First-principles data

MACE-MPA-0 (machine-learned potential) predicts that RhPd4Ni4 [I4/mmm] (remark: without LO-TO splitting) has a top zone-centre optical mode of 216 1/cm.

PET-MAD-S 1.6 (machine-learned potential) predicts that YTaN2 [P63/mmc] (remark: without LO-TO splitting) has a top zone-centre optical mode of 650 1/cm.